Calculated properties

1. Cs3RbHg2Sn2 (Pm), Ba substituting for Rb, 1 in 4: DFT-r2SCAN (remark: doubtful) substitutional energy -0.23 eV
2. double perovskite GeLa2MgO6, substitutional In impurity at the Ge site, substituted fraction x = 1/4: SevenNet-l3i5+D3(BJ) (machine-learned potential) substitutional energy 2.79 eV
3. Gd4Sb3 (I-43d), Sr substituting for Gd, 1 in 16: DFT-HSE06 substitutional energy 0.39 eV
4. SnSb2Te4 (R-3m), Cl substituting for Te (3-fold site), 1 in 16: r2SCAN+rVV10 substitutional energy -0.17 eV
5. AlAu (P-31m, #162), substitutional Tl impurity at the Al site, substituted fraction x = 1/18: OFR2 (remark: doubtful: it includes the strain energy of another functional's geometry) substitutional energy 1.57 eV
6. alpha2-trititanium aluminide, substitutional Nb impurity at the Al site, substituted fraction x = 1/6: rev-vdW-DF2 (remark: doubtful: it includes the strain energy of another functional's geometry) substitutional energy 1.86 eV
7. SnS (tin monosulfide) (P21/m, #11), substitutional Te impurity at the S site, substituted fraction x = 1/16: r2SCAN+rVV10 substitutional energy 0.88 eV
8. chalcopyrite zinc germanium arsenide, substitutional Rh impurity at the Zn site, substituted fraction x = 1/8: BEEF-vdW (remark: doubtful: it includes the strain energy of another functional's geometry) substitutional energy 0.72 eV
9. NiP2 (nickel diphosphide) (Pnnm, #58), substitutional Pt impurity at the Ni site, substituted fraction x = 1/8: DFT-PBEsol substitutional energy -0.48 eV
10. InNiSe3Zr (Cmcm, #63), substitutional Co impurity at the Ni site, substituted fraction x = 1/6: DFT-PBEsol substitutional energy 0.40 eV
11. Cd2SSe5Zn4 (Cm, #8), substitutional Al impurity at the Zn site (site 4 of 4), substituted fraction x = 1/12: DFT-r2SCAN (remark: doubtful) substitutional energy 0.97 eV
12. As3Ga4Sb (Cm, #8), substitutional Te impurity at the Sb site (site 2 of 2), substituted fraction x = 1/6: DFT (LDA) (remark: doubtful: it includes the strain energy of another functional's geometry) substitutional energy 0.21 eV